Calculated properties

Q: What does DFT-PBEsol give for vacancy-compensated Be-doped HfO2 (monoclinic, P21/c) with 3.12% Be on cation sites and 1.56% vacancies on O sites (ε_xx = ε_yy = -2% referred to the polar phase's (001) plane, this phase's own lowest-energy orientation, one SQS realization, Hf31BeO63) (remark: not checked against measurements)?
A: The energy relative to the polar Pca21 film is -65.7 meV per formula unit.

Task: estimate the DFT-HSE06 result for an oxygen divacancy (V_O–V_O) in HZO (space group Pc, No. 7) (Hf2Zr1-coordinated O site (⟨d⟩ 2.11 Å) and Hf2Zr2-coordinated O site (⟨d⟩ 2.19 Å), net magnetization 1 μB at charge +3, 0 μB at charge +2, charge +3 in a metastable form) (remark: one charge is never the lowest (negative U); the pair isn't bound at some charges; such values missed their lab check).
Answer: relaxation energy (charge +3, from the geometry of charge +2) 1.00 eV, Huang Rhys factor (charge +3, from the geometry of charge +2) 29, effective phonon energy (charge +3, along the +3/+2 configuration coordinate) 28 meV, relaxation energy (charge +2, from the geometry of charge +3) 0.97 eV, Huang Rhys factor (charge +2, from the geometry of charge +3) 27 and effective phonon energy (charge +2, along the +3/+2 configuration coordinate) 29 meV

Q: What does optB88-vdW on rev-vdW-DF2 geometries give for an ordered monolayer of the thiol C11H25NS (R-SH → RS* + ½ H2, R = 11-aminoundecyl) on bare Ta(110) (4.35 molecules per nm², 1 per cell) (remark: this kind of calculation missed its lab check; such changes were mostly too negative; noisy by about 0.05 eV; its size may be too small, as electrons may leak into the layer)?
A: The change in work function on coating is -3.17 eV.

Q: What does r2SCAN+rVV10 give for a gain peak (mostly the O-H stretch of hydrogen-bonded OH bonded to two Hf; the lower in wavenumber of 2 such) in the infrared difference spectrum (after less before, reacting groups only, field normal to the surface, 20 cm-1 line width) of the step O-H* + O-HfCl3* → (O)2HfCl2* + HCl (earlier: HfCl4 binds at O-H and loses Cl as HCl; one surface proton had also moved) on hydroxylated monoclinic HfO2(001), with 7.6 bridging OH per nm² (1.1 nm² cell) (remark: not checked against measurements; the product may have lower forms)?
A: The infrared intensity gained (per cell, as that of one line of the same height) is 1.2 km/mol.

Q: What does ωB97M-V/SMD//B3LYP-D4 give for the aqueous cleavage of the Hf-O bond of Hf(OH)F2-OHf(OH)3 (a cluster model of HfO2) by F⁻ (3 further explicit waters, etchant at 1 mol/L, a path on which the metal first binds the new group) (remark: this method missed its lab check; the change with temperature is unreliable; the metal has fewer neighbors than in many solids, so may react far more easily than its film; the metal may hold too few waters; ωB97M-V's barriers on metals are below measured ones; forms with a further bridge, which can be much lower, were left out)?
A: The Gibbs energy barrier at 80 °C (largest rise from the reactants or any minimum reached first) is 72.4 kJ/mol and the log10 of the Eyring rate per bond in s⁻¹ (80 °C, 1 mol/L of etchant) is 2.2.

Task: estimate the r2SCAN+rVV10 result for the short-circuited RuO2(100)/Pca2_1-Hf0.5Zr0.5O2(001)/RuO2(100) heterostructure with each electrode terminated by its O plane (8 cation planes thick, ordered alloy, rutile RuO2 strained to fit the film, abrupt single-domain model, polarization counted from cubic fluorite, with 1/2 N added for each outermost cation at its top interface, polarized away from the top interface, at the interface that the polarization points toward) (remark: not checked against measurements; the film reconstructed here).
Answer: distance from the film's outermost cations to the electrode's first plane 1.49 Å, buckling of the electrode's first plane 0.53 Å, Bader charge of the nearer half of the electrode -2.29 e/nm², mean Bader charge of the film's outermost O -1.15 e and greatest height of the film's O beyond its outermost cations 1.27 Å

Task: estimate the PBEsol on r2SCAN geometries result for an interstitial Ti atom (Ti_i) in hexagonal molybdenum phosphide (space group P-6m2, No. 187) (remark: not checked against measurements).
Answer: solution energy (against bulk Ti) 5.54 eV

Task: estimate the optB88-vdW//rev-vdW-DF2 result for the dissociation of adsorbed CH3CH(CH3)OH into adsorbed CH3CH(CH2)OH and H on the Ru(0001) surface precovered with 1.9 MeCp ligands per nm² (simulation cell of 1.59 nm² in the surface plane) (remark: the same calculation in rev-vdW-DF2 missed its lab check on clean surfaces' barriers; the clean surface's cell may differ in width).
Answer: energy of the transition state less that on the clean surface, both relative to the gas 0.22 eV

Q: What does DFT-r2SCAN give for an O atom (bonded to 4 Zn; 3.16 Å from the defect) at an O vacancy (charge 0; the missing O was bonded to 4 Zn; nearest metals Zn at 1.6 Å, Zn at 1.7 Å, Zn at 1.8 Å, Zn at 2.0 Å and Zn at 3.4 Å) in a-In-Zn-O (cation ratio In:Zn = 1:5) (remark: not checked against measurements; a learned potential made the glass; with the core hole its sign may differ)?
A: The initial-state O 1s binding-energy shift (relative to its element's mean in the defect-free film) is 0.44 eV and the initial-state O 1s binding-energy shift (relative to the same atom without the defect) is 0.25 eV.

Task: estimate the r2SCAN (VASP) result for In substituting for Au at the (111) coherent twin boundary in cubic gold (space group Fm-3m, No. 225) (remark: this method missed its lab check).
Answer: change in the fault energy per 1% of sites (estimated for a dilute random solution) -1.3 mJ/m²

Task: estimate the HSE06 (partly with r2SCAN force constants) + T-matrix result for a Ba substitutional on Zn (Ba_Zn) in wurtzite zinc oxide (charge state q = 0) (remark: not checked against measurements).
Answer: lowest resonant phonon-scattering frequency (sharp or broad, from the scattering phase shifts) 1.7 THz

Task: estimate the rev-vdW-DF2//r2SCAN+rVV10 result for the reaction O-H* + O-W(NtBu)2(NMe2)* → (O)2W(NtBu)2* + HNMe2 (later ligand exchange; following O-H* + W(NtBu)2(NMe2)2 → O-W(NtBu)2(NMe2)* + HNMe2; the grafted W is bonded to one O and two OH of the surface) on hydroxylated α-Al2O3(0001) (15.3 bridging OH nm⁻²) (periodic cell with a 1.37 nm² cross section) (remark: not checked against measurements).
Answer: reaction energy (to the separated products, at the best site found) 0.83 eV and reaction energy (to the adsorbed products, before desorption) -0.09 eV

Q: What does DFT-r2SCAN give for In on C's site in NbC (space group Fm-3m)?
A: The Bader charge of In is -0.38 e, the magnetic moment of In is 0 μB, the relaxation volume is 17.4 Å³, the shortest In-Nb distance is 2.53 Å and the shortest In-C distance is 3.18 Å.

Task: estimate the DD-r2SCAN result for a substitutional Cd impurity (Cd_Ge) in diamond-cubic germanium (space group Fd-3m, No. 227) (lowest-energy configuration for each charge state).
Answer: relaxation volume (charge -2, Fermi level at the valence band top) 12.5 Å³, relaxation volume (charge -2, Fermi level at the conduction band bottom) -2.9 Å³, slope of the formation energy with tensile biaxial strain in the (001) plane (charge -2, Fermi level at the valence band top) -75 meV/% and slope of the formation energy with tensile strain under uniaxial stress along [110] (charge -2, Fermi level at the valence band top) -37 meV/%

Task: estimate the ωB97M-V//ωB97X-D3(BJ) result for the reactant complex of the gas-phase protolysis Zr(NH2)2F2 + NH3 → Zr(NH2)3F + HF (singlet) (remark: not checked against measurements).
Answer: enthalpy at 298 K relative to the separated reactants -73.9 kJ/mol

Q: What does r2SCAN+rVV10 on rev-vdW-DF2 geometries give for an ordered monolayer of the phosphonic acid C6H6F9O3P (R-PO(OH)2 → RPO3H* + ½ H2, R = 1H,1H,2H,2H-perfluorohexyl) on clean (100) facet of TiN (2.8 molecules/nm², 1 per cell) (remark: not checked against measurements)?
A: The reaction energy per molecule (from the uncoated surface and the gas, negative if favourable) is -3.54 eV and the work function of the uncoated surface is 2.79 eV.

Q: What does PBEsol + non-self-consistent spin-orbit coupling on rescaled r2SCAN geometries give for a free-standing 0.77 nm thick (0001) film of Al3Ir (space group P63/mmc) (6 atomic layers, both faces Al-terminated and cut 1.32 Å above the next Al/Ir layer, 300 K, current along [1-100]) (remark: not checked against measurements; run without spin, though it may be magnetic)?
A: The ballistic conductance per width is 6.47 G₀/nm, the ballistic conductance per cross-sectional area is 0.648 ×10¹⁵ S/m², the ratio to the bulk's ballistic conductance per area is 2.48 and the ratio to the bulk's conductivity (at the same constant relaxation time) is 2.04.

Task: estimate the rev-vdW-DF2 result for the SiHCl3* → SiHCl2* + Cl* step on Si-terminated CoSi2(111) at a CH2CHCH2 precoverage of 6.3 nm⁻² (simulation cell of 1.12 nm² in the surface plane) (remark: not checked against measurements; the surface itself rearranges; the layer rearranges into a higher form than its reference, and a lower one may exist; an adsorbed state may be short-lived; the search may have missed a lower arrangement of the layer).
Answer: reaction energy (each species adsorbed separately) 1.48 eV

Q: What does RPBE//r2SCAN+rVV10 give for the etch step COF2(g) → COF (on 1 O and 1 Ti) + F (on 1 Ti) (COF2 breaking its C-F bond) on clean (001) surface of anatase TiO2 (lateral cell area of 1.28 nm²) (remark: not checked against measurements; the surface is metastable, as it has a lower form)?
A: The reaction energy (from the separated reactants to the product) is -1.76 eV.

Q: What does transition-state theory with Eckart tunneling on PW6B95-D3(BJ)//ωB97X-D3(BJ) give for the gas-phase silylation Ni(EtCp)2 + SiH4 → Ni(EtCp)(SiH3) + EtCpH (EtCpH: 1-ethylcyclopentadiene) (remark: not checked against measurements)?
A: The log10 of the rate constant in cm³ molecule⁻¹ s⁻¹ (100 °C, high-pressure limit) is -35.6, the log10 of the rate constant in cm³ molecule⁻¹ s⁻¹ (200 °C, high-pressure limit) is -30.9, the log10 of the rate constant in cm³ molecule⁻¹ s⁻¹ (300 °C, high-pressure limit) is -27.8 and the log10 of the rate constant in cm³ molecule⁻¹ s⁻¹ (400 °C, high-pressure limit) is -25.6.

Task: estimate the r2SCAN+rVV10 result for phenol adsorbed on bare monoclinic ZrO2(-111) (associative (non-dissociative) adsorption at 0.75 nm⁻²) (remark: at best metastable, as a reacted form is lower in r2SCAN+rVV10).
Answer: adsorption energy (negative if bound) -1.64 eV

Q: What does r2SCAN+rVV10 give for a shorted capacitor of polar (Pca21) ZrO2 (001) between Mo(110) electrodes (8 cation planes thick, bcc Mo strained to fit the film, abrupt single-domain model, polarization counted from cubic fluorite, with 1/2 N added for each outermost cation at its top interface, polarized toward the top interface, planes counted from the interface that the polarization points away from) (remark: not checked against measurements)?
A: The out-of-plane polar cation-anion offset in cation plane 2 is 0.24 Å, the out-of-plane polar cation-anion offset in cation plane 3 is 0.26 Å, the out-of-plane polar cation-anion offset in cation plane 4 is 0.26 Å, the out-of-plane polar cation-anion offset in cation plane 5 is 0.26 Å, the out-of-plane polar cation-anion offset in cation plane 6 is 0.26 Å and the out-of-plane polar cation-anion offset in cation plane 7 is 0.25 Å.

Task: estimate the DFT-PBEsol result for an isolated Mo adatom on Al(111) whose top layer contains Zr at a fraction of 1/4 (remark: the same calculation in r2SCAN+rVV10 missed its lab check on metal adatoms; the adatom is metastable, as it's lower once it enters or rearranges the surface; functionals disagree on its spin; the added element's arrangement is assumed).
Answer: adsorption energy from the free atom (negative if bound) -3.521 eV

Task: estimate the PBE0-D3(BJ)//ωB97X-D3(BJ) result for the product complex of the gas-phase protolysis Rh(EtCp)(CO)2 + CH3CH2OH → Rh(CH3CH2O)(CO)2 + EtCpH (singlet; EtCpH: 1-ethylcyclopentadiene) (remark: not checked against measurements).
Answer: enthalpy at 298 K relative to the separated reactants 73.1 kJ/mol